r2SCAN meta-GGA predicts that an O atom (bonded to 1 In and 2 Zn; 2.87 Å from the defect) at an O vacancy (charge 0; the missing O was bonded to 1 Ga and 2 Zn; nearest metals Ga at 1.5 Å, Zn at 1.7 Å, Zn at 2.8 Å, In at 3.1 Å and Ga at 3.6 Å) in amorphous InGaZnO4 of low density (4.75 g/cm³) (remark: such values missed their lab check; a learned potential made the glass) has a C_Q(¹⁷O) of 5.48 MHz and an asymmetry η_Q of the quadrupole coupling tensor of 0.43.